Simulation summary

Calculations on the Fe + Sb system (two neutral atoms in free space) (lowest electronic state found, spin-unrestricted) with scalar-relativistic MP2 (remark: less sure, as one determinant describes the pair poorly; unlike r2SCAN's) yield a net number of unpaired spins (1.4 Å apart) of 1.
Calculations on the reaction H* + H* → H2(g) (recombinative desorption) at neighbouring atoms of two dimers in one row (Si-H and Si-H) on H-covered Si(001)-2×1, with one Sb atom as the first atom's partner in its dimer (no H on Sb, 2.36 nm² cell) with r²SCAN+rVV10 yield a zero-point correction to the activation barrier of -0.10 eV and a zero-point correction to the reaction energy (to the separated products) of -0.16 eV.
With RPBE//rev-vdW-DF2, we obtain for H2O adsorbed on F-precovered Mo(110) with 10.7 F atoms per nm² (1.12 nm² cell) (remark: the same calculation in rev-vdW-DF2 missed its lab check on clean surfaces; the layer has a lower arrangement that the search missed) an adsorption energy (negative if bound) of -0.42 eV and a change in adsorption energy from the clean surface (positive if weaker) of -0.13 eV.
With r²SCAN with semicore states, we obtain for an O atom (bonded to 1 In and 2 Ga at 1.82 to 2.20 Å) in a-In–Ga–Zn–O with cation ratio In:Ga:Zn = 2:1:1 (defect-free, quenched sample 4) (remark: such values missed their lab check; a learned potential made the glass; the sign means little, as η is near 1) a quadrupole coupling C_Q of ¹⁷O of 4.63 MHz.
Calculations on the aqueous reaction H3PO4 + [Si(OH)3(OAl(OH)3)]⁻ → Si(OH)3(OP(O)(OH)2) + [Al(OH)4]⁻ (undissociated molecules at 1 mol/L in pure water, no explicit solvent) with PBE0-D3(BJ)/SMD//B3LYP-D4 (remark: checked against only a few measurements) yield a Gibbs energy of reaction at 25 °C of 32.4 kJ/mol.
With LAK on r²SCAN geometries, we obtain for a Ga atom (bonded to 5 O at 1.87 to 2.06 Å) in low-density amorphous InGaZnO4 (5.53 g/cm³) (defect-free, quenched sample 1) (remark: such values missed their lab check; a learned potential made the glass; the sign means little, as η is near 1) a quadrupole coupling C_Q of ⁷¹Ga of 16.7 MHz.
Calculations on the reaction Ni(PF3)4(g) + 1/2 [AlCl3]2(g) + 3/2 H2(g) → NiAl(s) + 4 PF3(g) + 3 HCl(g) with ωB97M-V with measured sublimation enthalpies and rev-vdW-DF2's formation energy of the solid (remark: this method missed its lab check) yield a reaction enthalpy at 298 K of 3.53 eV.
With r²SCAN on r²SCAN+rVV10 geometries, we obtain for an N atom (bonded to 2 C and Si, and to Al of the surface) of intact adsorbed SiH(NMe2)3 on amorphous Al2O3 with 7.2 OH groups/nm² (coverage 0.90 per nm²) (remark: one small patch, and a learned potential made the glass; the surface is metastable, as it has a lower form) a Bader charge of N (ground state) of -1.55 e, a Bader charge of N (with the core hole, counting its charge) of -1.34 e and an adsorbate's gain of Bader electrons with the core hole (which overstates the charge transfer) of 0.11.